Computed values

PdMnSb4 (P2/m), ↑↑↓↓ spin order | HSEsol (remark: doubtful: it includes the strain energy of another functional's geometry) | relative total energy (ferromagnetic start = 0): -5.022 meV per Mn atom
IrMn3Hf2 (R-3m), ++− spin pattern | AM05 (remark: doubtful: it includes the strain energy of another functional's geometry) | relative total energy (ferromagnetic start = 0): -21.36 meV per Mn atom
Ir8ReMn (P4/m), ++− spin pattern | DFT-PBEsol (remark: doubtful) | relative total energy (ferromagnetic start = 0): 16.11 meV per Mn atom
Sn2CoMn (P6/mmm), 120° spin configuration | DFT-PBEsol (remark: doubtful) | relative total energy (ferromagnetic start = 0): 90.61 meV per Mn atom
WMnPbO6 (P312), ↑↑↓↓ spin order | HSE12s (remark: doubtful: the k-mesh, or the interpolation on it, may be too coarse) | relative total energy (ferromagnetic start = 0): 1.316 meV per Mn atom
MnRb2Cl6 (Fm-3m), ↑↑↓↓ spin order | HSE06+SOC (remark: doubtful: the k-mesh, or the interpolation on it, may be too coarse) | relative total energy (ferromagnetic start = 0): -14.36 meV per Mn atom
Zr2Mn6B (Fm-3m), spins up-up-down | AM05 (remark: doubtful: it includes the strain energy of another functional's geometry) | relative total energy (ferromagnetic start = 0): 60.58 meV per Mn atom
MnRu2As (P4/mmm), spins up-up-down | DFT-HSE06 (remark: doubtful) | relative total energy (ferromagnetic start = 0): 11.79 meV per Mn atom
TaMnCo2 (P4/mmm), spins up-up-down | DFT (LDA) (remark: doubtful) | relative total energy (ferromagnetic start = 0): 18.14 meV per Mn atom
Al3PtMn2 (Pmmm), ↑↓↑↓ spin order | DFT-HSE06 (remark: doubtful: it includes the strain energy of another functional's geometry) | relative total energy (ferromagnetic start = 0): -140.5 meV per Mn atom
InMn4Zr (F-43m), noncoplanar tetrahedral spin state | HSEsol (remark: doubtful: it includes the strain energy of another functional's geometry) | relative total energy (ferromagnetic start = 0): -63.33 meV per Mn atom
NiMnBa2As2N (P1), ++− spin pattern | optB86b-vdW (remark: doubtful: it includes the strain energy of another functional's geometry) | relative total energy (ferromagnetic start = 0): 29.49 meV per Mn atom